Simulation summary

In2O5Ta (#2)
functional: r²SCAN
net magnetization: 0.00 μB/atom

FeScAlCrTe6 (P-1)
functional: r²SCAN+rVV10
remark: the magnetic order is undecided
net magnetization: 0.30 μB/atom

BaBiCuF7 (#2)
functional: r²SCAN
remark: the magnetic order is undecided
net magnetization: 0.10 μB/atom

SSe2Zr (#62)
functional: r²SCAN+rVV10
net magnetization: 0.00 μB/atom